DFT results

A (110) slab of gallite (CuGaS₂) (film thickness 5.7 Å) was studied in DFT-LDA, where its E_vac − E_VBM equals 5.60 eV.